TiSiC2 (11-20) (P6_3mc, no. 186), 6.4 Å thick film / DFT (PBE) / ionization potential 4.2 eV
MgHgZn2S4 (P3m1) / DFT (PBEsol) / energy of formation -0.8 eV per atom
CdI2-type platinic oxide, freestanding sheet, number of layers: 1 / r2SCAN+D3(BJ) / ionization potential 7.3 eV
BaPbSr2Sn4O12 (P4/mmm, no. 123) / HSE06@PBE / calculated band gap 3.0 eV